Calculated properties

[r²SCAN ΔSCF] a-GaZnO (Ga:Zn = 1:2), O atom (of those within 4 Å) whose 1s level changes most at an O vacancy (charge 0) (remark: not checked against measurements; a learned potential made the glass; some sites include a lasting rearrangement of the glass): O 1s ⟨ΔEb⟩ over 28 sites (zero at the mean O binding energy of the film without defects) = -0.22 eV, O 1s chemical shift with respect to the average O 1s binding energy in the defect-free film, lowest of 28 sites = -0.92 eV, highest O 1s core-level shift among 28 sites, relative to the mean O 1s binding energy of the defect-free film = 1.09 eV, 1σ of the O 1s CLS (N = 28 sites) = 0.55 eV, average O 1s binding energy of the 6 sites bonded to 2 Ga and 1 Zn minus the average for O in the defect-free film = 0.14 eV, average O 1s binding energy of the 5 sites bonded to 1 Ga and 2 Zn minus the average for O in the defect-free film = -0.43 eV
[LAK ΔSCF on r²SCAN geometries] amorphous In-Zn oxide (In:Zn = 2:1), O atom (of a hydroxyl; neighbours Zn at 1.90 Å (which has 4 O), Zn at 2.18 Å (5 O), Zn at 2.30 Å (5 O); H at 0.972 Å; 0.97 Å from the defect) at interstitial H (charge -1; as a hydroxyl; nearest metals Zn at 2.4 Å, Zn at 2.7 Å, Zn at 2.7 Å, In at 2.8 Å and In at 2.9 Å) (remark: a learned potential made the glass; it may ionize in a larger cell; metals trap two of the electrons, and in HSE06 such forms are almost never as stable as charge +1; includes a lasting rearrangement of the glass; without the cell's charged background, about 0.2 eV higher per unit of positive charge): oxygen 1s core-level binding energy minus its mean value in the film without defects = 1.15 eV
[PBEsol ΔSCF on r²SCAN geometries] amorphous Al2O3 between Mo(110) electrodes with 6.2 more O per nm², O atom (bonded to 1 Al at 1.77 Å and 3 Mo at 2.08 to 2.22 Å; 3.2 Å from the defect's centre; 1.3 Å outside the electrode's outer plane) at C on O's site (0.9 Å outside the electrode's outer plane) in a stack (remark: atoms' shifts narrowly missed their lab check; one small model of the interface; the stack has a lower, rebuilt form; includes a wider rearrangement of the stack; atoms move off their sites; the shift's zero is unsure by a few tenths of an eV): O 1s XPS peak shift toward higher binding energy relative to the mean line of defect-free a-Al₂O₃ at 3–5.5 Å from the metal = -0.54 eV, initial-state binding-energy shift ΔE_init of O 1s w.r.t. the site average in pristine a-Al₂O₃ at a distance of 3 to 5.5 Å from the metal = 0.94 eV, final-state contribution to the O 1s core-level shift relative to the average line 3 to 5.5 Å from the metal in defect-free amorphous Al₂O₃ = -1.48 eV
[r²SCAN ΔSCF] HfSiO4 (I41/amd), Al on Si's site next to interstitial H, charge 0, atom: O with 1 Al at 1.71 Å and 2 Hf at 2.03 to 2.19 Å, 1.7 Å from the defect (remark: such values missed their lab check): O 1s binding energy shift with respect to the pristine bulk = -0.85 eV, initial-state contribution to the O 1s core-level shift relative to the perfect crystal = -0.74 eV, final-state relaxation contribution to the O 1s BE shift from the perfect-lattice value = -0.11 eV
[r²SCAN ΔSCF on HSE06+D3(BJ) geometries] amorphous HfO₂ film on a monolayer of WS₂, O atom (bonded to 4 Hf at 2.02 to 2.71 Å; 2.3 Å from the defect's centre; 4.8 Å into the amorphous HfO2 from the interface) at an O vacancy (charge 0; 5.2 Å into the amorphous HfO2 from the interface) in a stack (remark: atoms' shifts narrowly missed their lab check; one small model of the interface): O 1s binding energy shift relative to the average inside the defect-free amorphous HfO₂ = 0.34 eV
[PBEsol ΔSCF on HSE06 geometries] amorphous Al2O3 on amorphous InGaZn4O7, O atom (bonded to 3 In at 2.06 to 2.33 Å; 2.1 Å from the defect's centre; 2.5 Å into the amorphous InGaZn4O7 from the interface) at an O vacancy (charge +2; 1.4 Å into the amorphous InGaZn4O7 from the interface) in a stack (remark: atoms' shifts narrowly missed their lab check; one small model of the interface): O 1s chemical shift relative to the same atom in the absence of the defect = 0.71 eV, O 1s binding-energy shift excluding final-state screening, vs. the same atom with no defect = 0.78 eV, core-hole screening contribution to the O 1s shift with respect to the same atom in the absence of the defect = -0.07 eV
[RPBE ΔSCF on r²SCAN+rVV10 geometries] clean TiN(100), O atom (bonded to S) of intact adsorbed MeSO3H, coverage 0.86 × 10¹⁴ cm⁻² (remark: not checked against measurements; at best metastable, as a reacted form is lower; the hole is probably overscreened in this small cell; a charge-transfer final state, so the main line may lie higher): core-level O 1s binding-energy shift (relative to O bonded to S in gaseous MeSO3H, 1.43 Å from its heavy neighbour, after adding the adsorbate-free surface's work function) = -1.93 eV
[PBEsol ΔSCF on HSE06 geometries] amorphous Al₂O₃ capped with amorphous HfO₂, O atom (bonded to 3 Al at 1.77 to 1.83 Å; 2.3 Å from the defect's centre; 3.7 Å into the amorphous Al2O3 from the interface) at an O vacancy (charge 0; 3.1 Å into the amorphous Al2O3 from the interface) in a stack (remark: atoms' shifts narrowly missed their lab check; one small model of the interface): O 1s binding energy shift relative to the average inside the defect-free amorphous Al₂O₃ = 0.14 eV, initial-state term of the O 1s XPS chemical shift, measured from the mean peak position within the amorphous Al₂O₃ layer of the model without the defect = 0.08 eV, ΔBE(O 1s), final-state component, w.r.t. avg. BE inside defect-free a-Al₂O₃ = 0.06 eV
[PBEsol ΔSCF on r²SCAN+rVV10 geometries] hydroxylated hexagonal La2O3(0001), with 10.0 OH per nm², O atom (bonded to H and C, and to La of the surface; donating an H bond to O) of intact adsorbed HCOOH, coverage 0.83 per nm² (remark: not checked against measurements; one of several forms of this termination; the surface is metastable, as it has a lower form; at best metastable, as a reacted form is lower; a bond of the surface opens; a little less sure, as it converged slowly): O 1s core-level shift (CLS) from the O with H and C as bonded neighbors in an isolated HCOOH molecule = -4.80 eV
[r²SCAN ΔSCF] a-InGaO (In:Ga = 3:1), O atom (of a hydroxyl; neighbours In at 2.19 Å (which has 5 O), In at 2.21 Å (6 O); H at 0.972 Å; 0.97 Å from the defect) at interstitial H (charge +1; as a hydroxyl; nearest metals In at 2.4 Å, In at 2.6 Å, Ga at 2.8 Å, In at 2.8 Å and In at 3.0 Å) (remark: a learned potential made the glass; includes a lasting rearrangement of the glass; without the cell's charged background, about 0.2 eV higher per unit of positive charge): oxygen 1s core-level binding energy minus its mean value in the film without defects = 1.32 eV
[LAK ΔSCF on r²SCAN geometries] amorphous In-Zn oxide (In:Zn = 1:2), O atom (neighbours Zn at 1.94 Å (which has 4 O), Zn at 2.03 Å (3 O), In at 2.11 Å (5 O), Zn at 2.22 Å (5 O); 3.25 Å from the defect) at an O vacancy (charge 0; the missing O was bonded to 3 In and 2 Zn; nearest metals Zn at 1.6 Å, In at 1.9 Å, In at 2.4 Å, Zn at 2.4 Å and In at 2.7 Å) (remark: not checked against measurements; a learned potential made the glass; includes a lasting rearrangement of the glass): oxygen 1s core-level binding energy minus its mean value in the film without defects = -0.42 eV
[LAK ΔSCF on r²SCAN geometries] a-InGaZnO₄ cooled at a rate of 3 × 10¹² K/s, O atom (neighbours Ga at 1.90 Å (which has 4 O), Ga at 1.91 Å (4 O), In at 2.31 Å (7 O), In at 2.63 Å (5 O); 2.82 Å from the defect) at an O vacancy holding two H (charge 0; as two H on metals; the missing O was bonded to 2 In and 2 Zn; nearest metals In at 2.0 Å, Zn at 2.0 Å, Zn at 2.2 Å, In at 2.7 Å and Ga at 3.3 Å) (remark: not checked against measurements; a learned potential made the glass): oxygen 1s core-level binding energy minus its mean value in the film without defects = 0.29 eV